Within r2SCAN+rVV10, a freestanding (110)-oriented Hf<sub>0.5</sub>Zr<sub>0.5</sub>O<sub>2</sub> thin film 8 cation layers thick, cut from the ferroelectric orthorhombic Pca2_1 phase (polarization along c, alternating Hf and Zr planes, 1 O per 37 Å² cell on each surface replaced by 2 Cl each) (remark: not checked against measurements; the k-mesh can miss a band edge) is found to have an ionisation energy (mean of both faces) of 8.38 eV, an electron affinity (mean of both faces) of 4.30 eV and a theoretical band gap (counting any surface states) of 4.1 eV. a freestanding (011)-oriented antipolar Pbca HfO<sub>2</sub> thin film with a thickness of 3 cation layers (indices in the a, b, c = 10.0, 5.2, 5.0 Å setting, adsorbate-free) was studied in one-shot HSE06 on r2SCAN+rVV10 orbitals and geometries (remark: not checked against measurements; the film left that phase as it relaxed, and what it became depends on the search; the k-mesh can miss a band edge), where its ionisation energy (mean of both faces) equals 7.91 eV, its electron affinity (mean of both faces) equals 2.43 eV and its theoretical band gap (counting any surface states) equals 5.5 eV. a free-standing (-101) film of 8 cation layers cut from monoclinic (P21/c) ZrO2 (with 1 × (3 O replaced by 2 N) on each face per 35 Å² cell) was studied in one-shot HSE06 on r2SCAN+rVV10 orbitals and geometries (remark: this method missed its lab check; the k-mesh can miss a band edge), where its ionisation energy (from the bulk band edge, mean of both faces) equals 7.65 eV.